| compound | symmetry | system | functional | remark | result |
|---|---|---|---|---|---|
| Au3In2(10-10) surface | P-3m1 | outermost layer a half-occupied layer of Au, subsurface AuIn | r2SCAN meta-GGA | - | work function Φ 4.5 eV |
| ordered Mg0.75Zn0.25O | Cmmm | Al(Zn) defect | HSE06 hybrid DFT | - | trap level Et − Ev (+/0) 5.26 eV; donor ionization energy (+/0) 0.03 eV |
| Ge3Si13 | P1 | (-211) surface, ending in Ge2Si6 over GeSi7, from the bulk band edges | r2SCAN meta-GGA | - | CBM depth below vacuum 4.3 eV |
| Ca2CrSbO6 | P21/c | neutral O vacancy, site 4e at 0.34 0.03 0.25, O-rich | r2SCAN+U | - | change in net magnetisation 0.0 μB |
| lautite (CuAsS) | Pnma | (201) surface, ending in Cu over As | r2SCAN meta-GGA | - | γ_surf 0.5 J/m² |
| Ga2GeTe | I-42d | N(Ge) defect, in the growth that favours it most | r2SCAN+rVV10 with HSE06 band edges | - | midgap formation energy 2.32 eV |
| Ag2CdSe2SnTe2 | Fmm2 | V(Te) defect, in the growth that favours it most | r2SCAN+rVV10 with HSE06 band edges | further charges may be stable | E_f(q = 0, EF = E_VBM) 1.43 eV |
| Cr2GaO8Rb | C2/m | V(Rb) defect | r2SCAN with HSE06 band edges | - | trap level Et − Ev (2+/+) 0.27 eV; trap depth Ec − Et (2+/+) 3.49 eV; acceptor ionization energy (0/-) 1.09 eV; trap depth Ec − Et (0/-) 2.67 eV |
| AsGa | - | Si(Ga)–H(i) center | HSE06 hybrid DFT | - | trap level Et − Ev (2+/0) 0.24 eV; trap depth Ec − Et (2+/0) 1.11 eV |
| Na2CaZrSi2O7F2 | P21/c | Li on Ca's site | r2SCAN with HSE06 band edges | further charges may be stable | acceptor ionization energy (0/-) 2.08 eV; trap depth Ec − Et (0/-) 4.65 eV |
| O4ScY | Cm | V(O) defect, site 2a at 0.33 0 0.1 | HSE06 hybrid DFT | further charges may be stable | trap level Et − Ev (0/2-) 2.70 eV; trap depth Ec − Et (0/2-) 2.75 eV |
| cubic O3Sc2 | - | Si(Sc)–Si(Sc) center | HSE06 hybrid DFT | the host may rearrange around Si_Sc–Si_Sc(+4) | total magnetization for charge state q = +4 2 μB |